{"formula": "orthorhombic Sc17GaTe9S18", "sg": "Imm2, no. 44", "xc": "HSEsol", "computed band gap with SOC [eV]": 1.13, "ρ [g/cm^3]": 3.89, "energy relative to competing phases [meV atom⁻¹]": 65}
{"formula": "rhombohedral TlSbO3", "sg": "R3m, no. 160", "xc": "r²SCAN+rVV10", "formation enthalpy [eV atom⁻¹]": -1.40}
{"formula": "tetragonal NiAuAl", "sg": "P4/nmm, no. 129", "case": "(001) surface plane, spin-unpolarized", "xc": "r²SCAN+rVV10", "surface energy σ [J/m2]": 1.42}
{"formula": "tetragonal Ti10SiSb5", "sg": "I422, no. 97", "xc": "PBEsol", "fully quasi-harmonic average linear thermal expansivity at 300 K using the PBEsol functional [ppm/°C]": 10.3, "fraction of the positive expansion contribution compensated by NTE modes (mode Grüneisen parameter γi < 0) at 300 K, calculated with PBEsol [%]": 0.00}
{"formula": "monoclinic Zr4O11H6", "sg": "C2, no. 5", "xc": "r2SCAN", "electronic contribution to the dielectric constant from r2SCAN": 3.77}
{"formula": "hexagonal HgWSe2", "sg": "P6_3/mmc, no. 194", "xc": "r²SCAN+rVV10", "atomic volume [A^3/atom]": 22.5}
{"formula": "tetragonal Ba2Zr2O5", "sg": "P4/mmm, no. 123", "xc": "r2SCAN", "atomic volume [A^3/atom]": 16.3}
{"formula": "Y2BiSb", "sg": "R-3m", "case": "(10-14) surface", "xc": "r2SCAN", "vacuum work function [eV]": 4.01}